DFT results

[GGA-PBEsol] Mg7La (P4/mmm, tetragonal), +2% biaxial strain in the (001) plane: mean atomic volume = 25.0 A^3/atom
[r²SCAN] CdHg5S6 (Pm, monoclinic), -2.25% biaxial strain in the (001) plane (remark: doubtful: it includes the strain energy of another functional's geometry): strain energy = 0.242 meV/atom
[SevenNet-l3i5 (machine-learned potential)] Ti7NiSi8 (Cm, monoclinic), -3% biaxial strain in the (001) plane: strain energy = 16.75 meV/atom, direction-averaged in-plane stress σ_ip (positive for tension) = -6.130 GPa
[TPSS] marcasite-type RuTe2 (Pnnm), +3.6% uniaxial strain along [100], other dimensions held: strain energy = 15.16 meV/atom, uniaxial stress σ (positive in tension) = 5.660 GPa
[GGA-PBEsol] ordered GeS0.5Se0.25Te0.25 (Cm, monoclinic), +3% uniaxial strain along [001]: strain energy = 2.674 meV/atom, uniaxial stress σ (positive in tension) = -0.489 GPa
[GGA-PBE] ordered CaZr0.5Hf0.5O3 (P4mm, tetragonal): static ε_r = 42.8
[GGA-PBE] B12PbSn (P4/mmm, tetragonal), at 12 GPa: lattice parameter a = 4.115 Å, lattice parameter c = 8.229 Å, crystal density = 5.431 g/cm^3, nearest-neighbor distance averaged over all atoms = 1.853 Å, d_min(B–first shell) = 1.651 Å, longest B bond length in the first coordination shell = 1.740 Å
[MACE-MPA-0 (machine-learned potential)] AlSb, -0.5% uniaxial strain along [111]: strain energy = 0.189 meV/atom, uniaxial stress σ (positive in tension) = -0.409 GPa
[GGA-PBEsol] HfZrS4, sheet: conduction band minimum below the vacuum level = 5.32 eV
[GGA-PBEsol] SrCaRu2O6 (Amm2), +1.6% uniaxial strain along [001]: mean atomic volume = 11.5 A^3/atom
[HSE06@PBE] InAlO3 (R32, rhombohedral), +0.5% biaxial strain in the (0001) plane: calculated bandgap = 4.11 eV
[r²SCAN] TiCrN2 (P-6m2, hexagonal), at 4 GPa (remark: doubtful): average DOS within approximately ±0.2 eV of the Fermi level = 0.289 states/eV per atom
[r²SCAN] TiPtS2Se2, 2D sheet, on the lattice of SnPtS2Se2 (remark: doubtful): conduction band minimum below the vacuum level = 5.32 eV
[PBE+D3(BJ)] TlGaSSe (P-6m2, hexagonal), -1% uniaxial strain along [1-100]: average transverse strain = 0.271 %
[GGA-PBEsol] Tl3IrF6 (Fm-3m, cubic): calculated E_g (direct) = 1.155 eV
[r²SCAN] ordered Ge0.5Sn2.5N4 (F-43m, cubic): mean atomic volume = 12.7 A^3/atom